Relaxed structures from a DFT study of a neutral N atom on Si's site in clean Si(001)-2×1, with its top layer of Ge

They can include metastable forms and reference structures, such as a clean host or a free molecule. Learned potentials proposed many of the starting structures, and made any amorphous part.

A slab (Ge16H32NSi207, net moment 1 μB), relaxed in r2SCAN+rVV10 with the first 64 atoms held:
256
Lattice="15.3748 0 0 0 15.3748 0 0 0 32.5" pbc="T T F"
H 1.133 1.922 6
H 2.711 1.922 6
H 4.977 1.922 6
H 6.554 1.922 6
H 8.82 1.922 6
H 10.398 1.922 6
H 12.664 1.922 6
H 14.242 1.922 6
H 1.133 5.766 6
H 2.711 5.766 6
H 4.977 5.766 6
H 6.554 5.766 6
H 8.82 5.766 6
H 10.398 5.766 6
H 12.664 5.766 6
H 14.242 5.766 6
H 1.133 9.609 6
H 2.711 9.609 6
H 4.977 9.609 6
H 6.554 9.609 6
H 8.82 9.609 6
H 10.398 9.609 6
H 12.664 9.609 6
H 14.242 9.609 6
H 1.133 13.453 6
H 2.711 13.453 6
H 4.977 13.453 6
H 6.554 13.453 6
H 8.82 13.453 6
H 10.398 13.453 6
H 12.664 13.453 6
H 14.242 13.453 6
Si 0 1.922 6.968
Si 3.844 1.922 6.968
Si 7.687 1.922 6.968
Si 11.531 1.922 6.968
Si 0 5.766 6.968
Si 3.844 5.766 6.968
Si 7.687 5.766 6.968
Si 11.531 5.766 6.968
Si 0 9.609 6.968
Si 3.844 9.609 6.968
Si 7.687 9.609 6.968
Si 11.531 9.609 6.968
Si 0 13.453 6.968
Si 3.844 13.453 6.968
Si 7.687 13.453 6.968
Si 11.531 13.453 6.968
Si 0 0 8.327
Si 3.844 0 8.327
Si 7.687 0 8.327
Si 11.531 0 8.327
Si 0 3.844 8.327
Si 3.844 3.844 8.327
Si 7.687 3.844 8.327
Si 11.531 3.844 8.327
Si 0 7.687 8.327
Si 3.844 7.687 8.327
Si 7.687 7.687 8.327
Si 11.531 7.687 8.327
Si 0 11.531 8.327
Si 3.844 11.531 8.327
Si 7.687 11.531 8.327
Si 11.531 11.531 8.327
Si 1.922 0 9.675
Si 5.769 0 9.683
Si 9.607 0 9.677
Si 13.453 0 9.681
Si 1.922 3.843 9.674
Si 13.453 3.842 9.679
Si 5.786 3.875 9.71
Si 9.589 3.874 9.703
Si 1.922 7.687 9.672
Si 5.764 7.688 9.681
Si 9.611 7.687 9.675
Si 13.453 7.687 9.677
Si 1.922 11.532 9.674
Si 5.785 11.501 9.709
Si 9.589 11.499 9.704
Si 13.452 11.532 9.679
Si 1.923 1.922 11.025
Si 5.769 1.932 11.034
Si 9.606 1.932 11.023
Si 13.452 1.922 11.036
Si 1.923 5.767 11.021
Si 13.453 5.766 11.03
Si 1.923 9.608 11.021
Si 13.452 9.608 11.03
Si 5.769 13.443 11.034
Si 9.606 13.443 11.023
Si 1.923 13.452 11.025
Si 13.451 13.452 11.036
Si 5.809 5.82 11.098
Si 9.565 5.819 11.087
Si 5.808 9.557 11.096
Si 9.564 9.555 11.088
Si 0.006 1.921 12.382
Si 3.841 1.925 12.381
Si 11.522 1.925 12.382
Si 7.694 1.969 12.38
Si 0.007 5.765 12.378
Si 3.841 5.771 12.375
Si 11.523 5.769 12.372
Si 0.006 9.609 12.377
Si 3.841 9.604 12.375
Si 11.522 9.605 12.373
Si 7.694 13.405 12.379
Si 0.006 13.453 12.382
Si 3.841 13.45 12.381
Si 11.521 13.45 12.381
Si 7.695 6.025 12.559
Si 7.691 9.35 12.558
Si 0.006 -0.001 13.735
Si 3.833 0 13.732
Si 7.693 0 13.722
Si 11.515 0 13.732
Si 0.013 3.845 13.733
Si 3.844 3.849 13.732
Si 11.518 3.849 13.732
Si 7.7 3.938 13.734
Si 0.007 7.687 13.728
Si 3.932 7.688 13.721
N 7.692 7.686 13.71
Si 11.424 7.687 13.716
Si 7.699 11.436 13.734
Si 0.013 11.529 13.732
Si 3.844 11.526 13.732
Si 11.518 11.526 13.732
Si 6.034 7.689 14.864
Si 9.342 7.683 14.898
Si 13.402 7.687 15.05
Si 1.92 0 15.106
Si 5.766 0 15.06
Si 9.599 -0.001 15.101
Si 13.446 0 15.066
Si 1.93 3.845 15.103
Si 5.779 3.844 15.065
Si 9.603 3.843 15.105
Si 13.454 3.846 15.062
Si 1.966 7.687 15.088
Si 1.93 11.529 15.102
Si 5.778 11.53 15.066
Si 9.603 11.53 15.104
Si 13.454 11.529 15.062
Si 5.83 5.817 16.325
Si 5.829 9.558 16.326
Si 5.772 1.92 16.408
Si 13.45 1.924 16.409
Si 9.543 5.814 16.381
Si 13.444 5.774 16.399
Si 9.542 9.557 16.378
Si 13.443 9.601 16.399
Si 5.772 13.455 16.408
Si 13.45 13.451 16.409
Si 1.925 1.923 16.466
Si 9.602 1.92 16.465
Si 1.931 5.774 16.455
Si 1.931 9.6 16.454
Si 1.925 13.451 16.466
Si 9.602 13.453 16.465
Si 3.914 5.804 17.731
Si 11.517 5.803 17.731
Si 3.913 9.571 17.731
Si 11.515 9.57 17.729
Si 3.879 1.922 17.787
Si 7.657 1.921 17.798
Si 11.553 1.923 17.786
Si 15.346 1.925 17.789
Si 7.656 5.763 17.785
Si 15.346 5.774 17.779
Si 7.656 9.61 17.784
Si 15.345 9.601 17.778
Si 15.346 13.45 17.789
Si 3.879 13.452 17.788
Si 7.657 13.454 17.798
Si 11.553 13.451 17.787
Si 3.914 0 19.146
Si 11.593 0 19.143
Si 15.349 0 19.141
Si 7.618 3.845 19.147
Si 3.894 3.871 19.105
Si 11.529 3.87 19.105
Si 15.31 3.853 19.135
Si 3.922 7.687 19.134
Si 7.66 7.687 19.14
Si 11.583 7.687 19.131
Si 15.35 7.688 19.142
Si 3.893 11.503 19.105
Si 7.618 11.528 19.146
Si 11.528 11.503 19.104
Si 15.31 11.521 19.135
Si 7.66 0 19.154
Si 1.948 0.001 20.402
Si 9.634 -0.001 20.412
Si 9.583 3.848 20.405
Si 1.916 3.862 20.376
Si 1.954 7.689 20.396
Si 9.628 7.686 20.407
Si 1.916 11.515 20.376
Si 9.582 11.524 20.404
Si 5.79 0 20.599
Si 13.476 -0.001 20.582
Si 5.737 3.849 20.588
Si 13.41 3.86 20.558
Si 5.795 7.687 20.593
Si 13.471 7.688 20.576
Si 5.736 11.524 20.588
Si 13.409 11.513 20.558
Si 1.928 1.936 21.721
Si 9.609 1.925 21.745
Si 1.927 5.768 21.735
Si 9.606 5.766 21.749
Si 1.928 9.61 21.736
Si 9.606 9.606 21.748
Si 1.928 13.442 21.721
Si 9.609 13.447 21.744
Si 5.761 1.926 21.981
Si 13.445 1.933 21.954
Si 5.764 5.766 21.985
Si 13.446 5.767 21.967
Si 5.765 9.607 21.985
Si 13.447 9.607 21.967
Si 5.762 13.446 21.98
Si 13.444 13.439 21.953
Si 3.758 1.796 23.239
Si 11.458 1.797 23.237
Si 0.075 2.062 23.209
Si 7.763 2.054 23.244
Si 0.075 5.636 23.226
Si 3.762 5.892 23.245
Si 11.455 5.896 23.243
Si 3.763 9.477 23.247
Si 11.454 9.48 23.243
Si 0.076 9.738 23.227
Si 7.764 9.738 23.25
Si 0.076 13.311 23.208
Si 7.764 13.319 23.243
Si 3.758 13.573 23.235
Si 11.458 13.577 23.238
Si 7.763 5.635 23.25
Ge 0.913 -0.001 24.022
Ge 0.928 7.686 24.044
Ge 8.622 -0.001 24.051
Ge 2.895 3.844 24.053
Ge 10.597 3.845 24.055
Ge 8.624 7.686 24.061
Ge 2.897 11.526 24.052
Ge 10.596 11.531 24.056
Ge 11.007 0 24.842
Ge 0.511 3.841 24.837
Ge 0.514 11.532 24.837
Ge 3.285 15.371 24.831
Ge 8.218 3.842 24.858
Ge 3.304 7.685 24.851
Ge 11.006 7.688 24.854
Ge 8.218 11.532 24.857

A slab (Ge16H32NSi207, net moment 1 μB), relaxed in r2SCAN+rVV10 with the first 64 atoms held:
256
Lattice="15.3748 0 0 0 15.3748 0 0 0 32.5" pbc="T T F"
H 1.133 1.922 6
H 2.711 1.922 6
H 4.977 1.922 6
H 6.554 1.922 6
H 8.82 1.922 6
H 10.398 1.922 6
H 12.664 1.922 6
H 14.242 1.922 6
H 1.133 5.766 6
H 2.711 5.766 6
H 4.977 5.766 6
H 6.554 5.766 6
H 8.82 5.766 6
H 10.398 5.766 6
H 12.664 5.766 6
H 14.242 5.766 6
H 1.133 9.609 6
H 2.711 9.609 6
H 4.977 9.609 6
H 6.554 9.609 6
H 8.82 9.609 6
H 10.398 9.609 6
H 12.664 9.609 6
H 14.242 9.609 6
H 1.133 13.453 6
H 2.711 13.453 6
H 4.977 13.453 6
H 6.554 13.453 6
H 8.82 13.453 6
H 10.398 13.453 6
H 12.664 13.453 6
H 14.242 13.453 6
Si 0 1.922 6.968
Si 3.844 1.922 6.968
Si 7.687 1.922 6.968
Si 11.531 1.922 6.968
Si 0 5.766 6.968
Si 3.844 5.766 6.968
Si 7.687 5.766 6.968
Si 11.531 5.766 6.968
Si 0 9.609 6.968
Si 3.844 9.609 6.968
Si 7.687 9.609 6.968
Si 11.531 9.609 6.968
Si 0 13.453 6.968
Si 3.844 13.453 6.968
Si 7.687 13.453 6.968
Si 11.531 13.453 6.968
Si 0 0 8.327
Si 3.844 0 8.327
Si 7.687 0 8.327
Si 11.531 0 8.327
Si 0 3.844 8.327
Si 3.844 3.844 8.327
Si 7.687 3.844 8.327
Si 11.531 3.844 8.327
Si 0 7.687 8.327
Si 3.844 7.687 8.327
Si 7.687 7.687 8.327
Si 11.531 7.687 8.327
Si 0 11.531 8.327
Si 3.844 11.531 8.327
Si 7.687 11.531 8.327
Si 11.531 11.531 8.327
Si 1.922 0 9.675
Si 5.768 0 9.683
Si 9.606 0 9.677
Si 13.453 0 9.681
Si 1.923 3.843 9.673
Si 13.453 3.843 9.679
Si 5.786 3.875 9.709
Si 9.589 3.876 9.705
Si 1.921 7.687 9.672
Si 5.763 7.688 9.681
Si 9.611 7.687 9.675
Si 13.453 7.687 9.677
Si 1.923 11.532 9.673
Si 5.785 11.501 9.708
Si 9.589 11.499 9.705
Si 13.453 11.532 9.679
Si 1.924 1.922 11.025
Si 5.77 1.932 11.033
Si 9.607 1.932 11.022
Si 13.452 1.922 11.036
Si 1.923 5.766 11.021
Si 13.452 5.766 11.03
Si 1.923 9.608 11.021
Si 13.452 9.608 11.031
Si 5.77 13.443 11.033
Si 9.607 13.443 11.023
Si 1.924 13.452 11.025
Si 13.452 13.452 11.036
Si 5.809 5.818 11.097
Si 9.563 5.82 11.09
Si 5.808 9.558 11.096
Si 9.563 9.554 11.089
Si 0.007 1.922 12.381
Si 3.842 1.925 12.381
Si 11.522 1.925 12.381
Si 7.695 1.969 12.379
Si 0.006 5.765 12.377
Si 3.841 5.77 12.373
Si 11.522 5.771 12.373
Si 0.006 9.609 12.377
Si 3.841 9.605 12.373
Si 11.522 9.605 12.374
Si 7.695 13.406 12.379
Si 0.007 13.452 12.382
Si 3.842 13.451 12.381
Si 11.523 13.451 12.381
Si 7.69 6.024 12.561
Si 7.688 9.352 12.558
Si 0.015 0 13.734
Si 3.842 0 13.732
Si 7.703 0 13.722
Si 11.524 0 13.733
Si 0.007 3.844 13.733
Si 3.838 3.849 13.731
Si 11.512 3.85 13.731
Si 7.694 3.937 13.734
Si 0.015 7.687 13.727
Si 3.94 7.688 13.718
N 7.69 7.687 13.712
Si 11.433 7.688 13.719
Si 7.694 11.437 13.734
Si 0.007 11.529 13.733
Si 3.839 11.526 13.731
Si 11.512 11.526 13.731
Si 6.042 7.687 14.86
Si 9.351 7.686 14.902
Si 13.413 7.687 15.049
Si 1.93 0 15.105
Si 5.778 0 15.06
Si 9.609 0 15.101
Si 13.457 0 15.066
Si 1.923 3.845 15.102
Si 5.771 3.843 15.065
Si 9.597 3.844 15.105
Si 13.445 3.846 15.062
Si 1.976 7.687 15.088
Si 1.924 11.529 15.102
Si 5.771 11.53 15.065
Si 9.597 11.53 15.105
Si 13.445 11.529 15.062
Si 5.834 5.816 16.323
Si 5.833 9.558 16.323
Si 5.774 1.92 16.408
Si 13.452 1.924 16.408
Si 9.548 5.816 16.382
Si 13.447 5.774 16.398
Si 9.547 9.558 16.381
Si 13.446 9.601 16.398
Si 5.774 13.454 16.408
Si 13.452 13.451 16.409
Si 1.927 1.923 16.466
Si 9.605 1.92 16.465
Si 1.934 5.774 16.453
Si 1.934 9.6 16.454
Si 1.927 13.451 16.465
Si 9.605 13.454 16.464
Si 3.919 5.803 17.728
Si 11.521 5.801 17.731
Si 3.918 9.572 17.729
Si 11.519 9.573 17.731
Si 3.882 1.924 17.788
Si 7.661 1.92 17.797
Si 11.556 1.925 17.787
Si 15.348 1.923 17.789
Si 7.661 5.765 17.784
Si 15.349 5.775 17.777
Si 7.66 9.61 17.784
Si 15.348 9.599 17.777
Si 11.556 13.45 17.787
Si 3.882 13.45 17.787
Si 7.66 13.455 17.797
Si 15.348 13.451 17.788
Si 3.878 -0.001 19.142
Si 11.555 0 19.141
Si 15.311 0 19.143
Si 7.665 3.846 19.143
Si 3.941 3.871 19.106
Si 11.575 3.871 19.107
Si 15.354 3.853 19.132
Si 3.885 7.687 19.128
Si 7.623 7.687 19.142
Si 11.545 7.687 19.129
Si 15.312 7.687 19.143
Si 3.939 11.504 19.107
Si 7.665 11.528 19.143
Si 11.574 11.504 19.107
Si 15.353 11.522 19.132
Si 7.624 0 19.155
Si 1.905 -0.001 20.399
Si 9.589 0 20.413
Si 9.635 3.85 20.404
Si 1.967 3.863 20.374
Si 1.911 7.687 20.392
Si 9.584 7.687 20.409
Si 1.965 11.512 20.375
Si 9.634 11.525 20.404
Si 5.742 -0.001 20.597
Si 13.426 -0.001 20.583
Si 5.796 3.85 20.587
Si 13.467 3.861 20.56
Si 5.744 7.687 20.59
Si 13.421 7.687 20.576
Si 5.795 11.525 20.587
Si 13.467 11.514 20.56
Si 1.94 1.935 21.718
Si 9.616 1.927 21.744
Si 1.933 5.768 21.734
Si 9.611 5.767 21.75
Si 1.934 9.606 21.734
Si 9.611 9.608 21.749
Si 1.938 13.438 21.718
Si 9.614 13.448 21.744
Si 5.769 1.927 21.979
Si 13.447 1.934 21.954
Si 5.771 5.767 21.983
Si 13.45 5.768 21.968
Si 5.77 9.608 21.982
Si 13.45 9.607 21.968
Si 5.768 13.447 21.979
Si 13.447 13.439 21.954
Si 0.082 1.806 23.204
Si 7.771 1.798 23.241
Si 3.768 2.056 23.238
Si 11.461 2.055 23.239
Si 3.769 5.639 23.243
Si 11.459 5.638 23.245
Si 0.081 5.897 23.225
Si 0.081 9.477 23.224
Si 3.769 9.738 23.243
Si 11.458 9.737 23.244
Si 3.766 13.32 23.237
Si 11.46 13.319 23.239
Si 0.081 13.568 23.205
Si 7.77 13.577 23.242
Si 7.768 5.895 23.251
Si 7.768 9.48 23.25
Ge 2.903 0.001 24.034
Ge 10.607 0 24.045
Ge 0.939 3.847 24.041
Ge 0.941 11.527 24.038
Ge 8.63 3.846 24.06
Ge 2.906 7.688 24.053
Ge 10.601 7.687 24.059
Ge 8.629 11.529 24.06
Ge 0.52 0 24.801
Ge 8.227 0 24.844
Ge 0.523 7.687 24.838
Ge 3.314 3.845 24.85
Ge 11.012 3.844 24.853
Ge 8.223 7.688 24.858
Ge 3.315 11.532 24.85
Ge 11.011 11.53 24.853

A slab (Ge16H32NSi207, net moment 1 μB), relaxed in r2SCAN+rVV10 with the first 64 atoms held:
256
Lattice="15.3748 0 0 0 15.3748 0 0 0 32.5" pbc="T T F"
H 1.133 1.922 6
H 2.711 1.922 6
H 4.977 1.922 6
H 6.554 1.922 6
H 8.82 1.922 6
H 10.398 1.922 6
H 12.664 1.922 6
H 14.242 1.922 6
H 1.133 5.766 6
H 2.711 5.766 6
H 4.977 5.766 6
H 6.554 5.766 6
H 8.82 5.766 6
H 10.398 5.766 6
H 12.664 5.766 6
H 14.242 5.766 6
H 1.133 9.609 6
H 2.711 9.609 6
H 4.977 9.609 6
H 6.554 9.609 6
H 8.82 9.609 6
H 10.398 9.609 6
H 12.664 9.609 6
H 14.242 9.609 6
H 1.133 13.453 6
H 2.711 13.453 6
H 4.977 13.453 6
H 6.554 13.453 6
H 8.82 13.453 6
H 10.398 13.453 6
H 12.664 13.453 6
H 14.242 13.453 6
Si 0 1.922 6.968
Si 3.844 1.922 6.968
Si 7.687 1.922 6.968
Si 11.531 1.922 6.968
Si 0 5.766 6.968
Si 3.844 5.766 6.968
Si 7.687 5.766 6.968
Si 11.531 5.766 6.968
Si 0 9.609 6.968
Si 3.844 9.609 6.968
Si 7.687 9.609 6.968
Si 11.531 9.609 6.968
Si 0 13.453 6.968
Si 3.844 13.453 6.968
Si 7.687 13.453 6.968
Si 11.531 13.453 6.968
Si 0 0 8.327
Si 3.844 0 8.327
Si 7.687 0 8.327
Si 11.531 0 8.327
Si 0 3.844 8.327
Si 3.844 3.844 8.327
Si 7.687 3.844 8.327
Si 11.531 3.844 8.327
Si 0 7.687 8.327
Si 3.844 7.687 8.327
Si 7.687 7.687 8.327
Si 11.531 7.687 8.327
Si 0 11.531 8.327
Si 3.844 11.531 8.327
Si 7.687 11.531 8.327
Si 11.531 11.531 8.327
Si 1.925 0 9.677
Si 5.774 0 9.69
Si 9.609 0 9.682
Si 13.456 0 9.684
Si 1.922 3.839 9.672
Si 13.455 3.844 9.682
Si 5.776 3.851 9.688
Si 9.588 3.892 9.721
Si 1.922 7.687 9.673
Si 5.756 7.688 9.669
Si 9.616 7.687 9.673
Si 13.454 7.687 9.681
Si 1.922 11.536 9.672
Si 5.776 11.524 9.688
Si 9.588 11.483 9.721
Si 13.455 11.53 9.682
Si 1.938 1.921 11.028
Si 5.789 1.931 11.042
Si 9.621 1.938 11.027
Si 13.466 1.923 11.039
Si 1.912 5.761 11.016
Si 5.766 5.786 11.041
Si 13.446 5.767 11.037
Si 1.912 9.614 11.016
Si 5.766 9.59 11.041
Si 13.446 9.608 11.037
Si 5.789 13.444 11.042
Si 9.621 13.437 11.027
Si 1.938 13.453 11.028
Si 13.466 13.452 11.04
Si 9.545 5.849 11.119
Si 9.545 9.526 11.119
Si 0.025 1.921 12.387
Si 3.859 1.925 12.385
Si 11.541 1.927 12.389
Si 7.718 1.994 12.394
Si 0.008 5.764 12.383
Si 3.829 5.766 12.364
Si 11.524 5.778 12.395
Si 0.008 9.61 12.383
Si 3.829 9.61 12.364
Si 11.525 9.598 12.395
Si 7.718 13.38 12.394
Si 11.54 13.448 12.389
Si 0.025 13.453 12.387
Si 3.859 13.45 12.386
Si 7.588 6.093 12.512
Si 7.588 9.282 12.511
N 7.269 7.688 13.383
Si 0.034 0 13.742
Si 3.862 0 13.737
Si 7.727 0 13.727
Si 11.545 0.001 13.74
Si 0.041 3.844 13.74
Si 3.869 3.852 13.733
Si 11.55 3.851 13.744
Si 7.722 3.996 13.739
Si 0.066 7.687 13.734
Si 3.894 7.688 13.708
Si 7.723 11.378 13.739
Si 0.041 11.529 13.74
Si 3.869 11.524 13.733
Si 11.55 11.524 13.744
Si 11.586 7.688 13.755
Si 6.022 7.687 14.732
Si 1.951 0 15.113
Si 5.801 0 15.064
Si 9.634 0 15.114
Si 13.478 0 15.077
Si 1.962 3.846 15.109
Si 5.809 3.844 15.068
Si 13.49 3.845 15.077
Si 9.64 3.864 15.116
Si 1.991 7.687 15.102
Si 13.521 7.687 15.085
Si 1.962 11.529 15.109
Si 5.809 11.53 15.068
Si 9.64 11.51 15.116
Si 13.49 11.529 15.077
Si 9.778 7.687 15.215
Si 5.908 5.841 16.284
Si 5.908 9.534 16.284
Si 5.816 1.921 16.412
Si 13.493 1.923 16.424
Si 13.519 5.765 16.427
Si 13.518 9.61 16.428
Si 5.816 13.454 16.411
Si 13.493 13.452 16.423
Si 1.965 1.924 16.474
Si 9.645 1.929 16.469
Si 1.99 5.772 16.466
Si 9.693 5.757 16.508
Si 1.99 9.603 16.466
Si 9.692 9.617 16.507
Si 9.645 13.445 16.469
Si 1.966 13.451 16.474
Si 3.995 5.815 17.715
Si 3.995 9.559 17.715
Si 0.018 1.925 17.804
Si 3.926 1.923 17.792
Si 7.704 1.924 17.803
Si 11.601 1.925 17.804
Si 0.043 5.767 17.806
Si 7.72 5.773 17.784
Si 11.643 5.761 17.831
Si 0.043 9.608 17.806
Si 7.72 9.602 17.784
Si 11.642 9.613 17.83
Si 11.601 13.449 17.804
Si 0.017 13.451 17.804
Si 3.926 13.451 17.791
Si 7.704 13.451 17.803
Si 3.963 3.879 19.098
Si 7.678 3.853 19.149
Si 3.987 7.687 19.134
Si 3.963 11.496 19.098
Si 7.678 11.522 19.149
Si 0.027 0 19.158
Si 3.968 0 19.151
Si 7.715 0 19.158
Si 11.645 0 19.158
Si -0.001 3.846 19.162
Si 11.626 3.836 19.176
Si 0.038 7.687 19.163
Si 7.726 7.687 19.151
Si 11.665 7.687 19.177
Si -0.001 11.529 19.162
Si 11.626 11.538 19.176
Si 2.006 0 20.411
Si 9.685 -0.001 20.424
Si 9.642 3.849 20.42
Si 1.99 3.863 20.383
Si 2.023 7.687 20.407
Si 9.693 7.687 20.425
Si 1.99 11.513 20.383
Si 9.642 11.526 20.42
Si 5.846 0 20.602
Si 13.532 0 20.605
Si 13.498 3.84 20.619
Si 5.8 3.851 20.592
Si 5.858 7.687 20.598
Si 13.548 7.688 20.619
Si 5.8 11.524 20.592
Si 13.497 11.535 20.618
Si 2.001 1.936 21.732
Si 1.994 9.609 21.749
Si 2.001 13.439 21.732
Si 9.667 1.925 21.759
Si 1.994 5.766 21.75
Si 9.67 5.766 21.767
Si 9.67 9.608 21.765
Si 9.667 13.449 21.761
Si 5.826 1.927 21.984
Si 13.52 1.918 22.003
Si 5.829 5.767 21.99
Si 13.518 5.764 22.006
Si 5.83 9.608 21.99
Si 13.518 9.611 22.006
Si 5.826 13.447 21.984
Si 13.52 13.457 22.003
Si 3.83 1.8 23.249
Si 0.159 2.053 23.244
Si 0.159 13.319 23.244
Si 3.831 13.576 23.249
Si 11.513 1.796 23.261
Si 7.822 2.053 23.257
Si 0.151 5.634 23.257
Si 7.824 5.636 23.264
Si 3.833 5.895 23.258
Si 11.516 5.896 23.269
Si 3.833 9.481 23.257
Si 11.515 9.482 23.268
Si 0.152 9.739 23.256
Si 7.824 9.737 23.263
Si 7.821 13.319 23.258
Si 11.514 13.581 23.263
Ge 1.028 -0.001 24.048
Ge 8.675 -0.001 24.066
Ge 2.971 3.847 24.071
Ge 10.651 3.845 24.076
Ge 1.013 7.686 24.064
Ge 8.682 7.686 24.077
Ge 2.971 11.53 24.071
Ge 10.651 11.533 24.076
Ge 3.394 0.001 24.854
Ge 11.054 0.002 24.869
Ge 0.593 3.839 24.869
Ge 8.27 3.842 24.875
Ge 3.388 7.688 24.868
Ge 11.061 7.689 24.879
Ge 0.593 11.533 24.869
Ge 8.27 11.531 24.875
